Calculated properties

We ran r²SCAN on Ga4Pt3 (space group C2/m) and found that its absorption of a small sphere in water (400 to 700 nm) is 15 μm²/μm³ and its absorption of a small sphere in water (700 to 1350 nm) is 6.3 μm²/μm³.

We ran r²SCAN on Zn5Au4Ir (space group P4/mmm) and found that its absorption of a small sphere in water (400 to 700 nm) is 20 μm²/μm³ and its absorption of a small sphere in water (700 to 1350 nm) is 2.4 μm²/μm³.